At the r2SCAN+rVV10 level, HfO₂:In,Ta (6.25 and 6.25 cat%, respectively) in the monoclinic P21/c phase (stress-free, one quasi-random Hf28In2Ta2O64 cell) shows a β angle of 99.1 degrees and a cell volume normalised by the number of cation sites of 34.21 Å³. At the RPBE//rev-vdW-DF2 level, Ta(CH3CH(CH2)CH3)F4 adsorbed on Al-terminated Al3Ta(110) (remark: the same calculation in rev-vdW-DF2 missed its lab check) shows an energy of formation from Ta(s), CH₄(g), HF(g) and H₂(g) of -1.46 eV.